DFT results

formula, symmetry, case, method, remark, result
HfZr2S6, P-31m, on the lattice of HfTi2S6, MACE-MPA-0+D3(BJ) (machine-learned potential), -, single-crystal elastic constant C44 1.36 GPa; Poisson's ratio ν_H in the Hill approximation 0.365
ZrNiPdSi2, I-4m2, -, SevenNet-0 (machine-learned potential), -, single-crystal elastic constant C44 54.89 GPa; Poisson's ratio ν_H in the Hill approximation 0.384; v_L (polycrystal) 5.840 km s⁻¹; S-wave velocity of the polycrystalline material 2.535 km s⁻¹; Θ_D (elastic) 346.0 K
HgSnBi, I4mm, -, PBEsol, doubtful: it relaxed to a cell whose proportions differ from the given one's by over 8%, single-crystal elastic constant C44 8.34 GPa; Poisson's ratio ν_H in the Hill approximation 0.469; v_L (polycrystal) 2.460 km s⁻¹; S-wave velocity of the polycrystalline material 0.596 km s⁻¹; Θ_D (elastic) 68.03 K
Cd4S2SeTe, P3m1, -, LDA, -, single-crystal elastic constant C44 13.17 GPa; Poisson's ratio ν_H in the Hill approximation 0.372; v_L (polycrystal) 3.740 km s⁻¹; S-wave velocity of the polycrystalline material 1.689 km s⁻¹; Θ_D (elastic) 188.2 K
Ti5Ag3Ga2, "P3m1, trigonal", -, PET-OMat-S (machine-learned potential), -, single-crystal elastic constant C44 37.21 GPa; Poisson's ratio ν_H in the Hill approximation 0.356; v_L (polycrystal) 4.570 km s⁻¹; S-wave velocity of the polycrystalline material 2.161 km s⁻¹; Θ_D (elastic) 280.3 K
Rb2LiAuH6, I4/mmm, -, MACE-MPA-0 (machine-learned potential), -, single-crystal elastic constant C44 11.33 GPa; Poisson's ratio ν_H in the Hill approximation 0.213; v_L (polycrystal) 2.773 km s⁻¹; S-wave velocity of the polycrystalline material 1.674 km s⁻¹; Θ_D (elastic) 216.8 K
Ni2AgCu2In, "P3m1, trigonal", -, SevenNet-0 (machine-learned potential), -, single-crystal elastic constant C44 20.39 GPa; Poisson's ratio ν_H in the Hill approximation 0.425; v_L (polycrystal) 4.083 km s⁻¹; S-wave velocity of the polycrystalline material 1.472 km s⁻¹; Θ_D (elastic) 207.6 K
MoV2N, P4/nmm, -, HSE06, -, single-crystal elastic constant C44 66.88 GPa; Poisson's ratio ν_H in the Hill approximation 0.316; v_L (polycrystal) 7.586 km s⁻¹; S-wave velocity of the polycrystalline material 3.939 km s⁻¹; Θ_D (elastic) 583.2 K
ordered Mg0.8Hg0.2Se, "I4/mmm, tetragonal", -, PET-OMat-S (machine-learned potential), -, single-crystal elastic constant C44 29.66 GPa; Poisson's ratio ν_H in the Hill approximation 0.261; v_L (polycrystal) 4.368 km s⁻¹; S-wave velocity of the polycrystalline material 2.486 km s⁻¹; Θ_D (elastic) 293.9 K
K2GaH5, P4/mmm, -, PET-OMat-S (machine-learned potential), -, single-crystal elastic constant C44 12.85 GPa; Poisson's ratio ν_H in the Hill approximation 0.230; v_L (polycrystal) 4.176 km s⁻¹; S-wave velocity of the polycrystalline material 2.474 km s⁻¹; Θ_D (elastic) 324.8 K
Sr2PdAl, "R3m, rhombohedral", -, PET-OMat-S (machine-learned potential), -, single-crystal elastic constant C44 8.08 GPa; Poisson's ratio ν_H in the Hill approximation 0.381; v_L (polycrystal) 3.674 km s⁻¹; S-wave velocity of the polycrystalline material 1.612 km s⁻¹; Θ_D (elastic) 166.0 K
Sc2Rh4ZnAl, "R-3m, rhombohedral", on the lattice of Sc2Rh4ZnSn, PET-OMat-S (machine-learned potential), -, single-crystal elastic constant C44 58.87 GPa; Poisson's ratio ν_H in the Hill approximation 0.293; v_L (polycrystal) 5.086 km s⁻¹; S-wave velocity of the polycrystalline material 2.750 km s⁻¹; Θ_D (elastic) 362.9 K
OsPt6Ni, "P4/mmm, tetragonal", -, PET-OMat-S (machine-learned potential), -, single-crystal elastic constant C44 104.7 GPa; Poisson's ratio ν_H in the Hill approximation 0.348; v_L (polycrystal) 4.245 km s⁻¹; S-wave velocity of the polycrystalline material 2.051 km s⁻¹; Θ_D (elastic) 279.1 K
VW3C2N2, "P3m1, trigonal", -, PET-OMat-S (machine-learned potential), -, single-crystal elastic constant C44 228.1 GPa; Poisson's ratio ν_H in the Hill approximation 0.233; v_L (polycrystal) 7.010 km s⁻¹; S-wave velocity of the polycrystalline material 4.134 km s⁻¹; Θ_D (elastic) 630.6 K
RbRuF6, R-3m, -, r²SCAN, -, single-crystal elastic constant C44 4.20 GPa; largest local spin magnetic moment μ_spin 2.186 Bohr magnetons; v_L (polycrystal) 2.940 km s⁻¹
NbRu2Pt, P4/mmm, -, PET-OMat-S (machine-learned potential), -, single-crystal elastic constant C44 195.5 GPa; Poisson's ratio ν_H in the Hill approximation 0.261; v_L (polycrystal) 5.787 km s⁻¹; S-wave velocity of the polycrystalline material 3.291 km s⁻¹; Θ_D (elastic) 440.8 K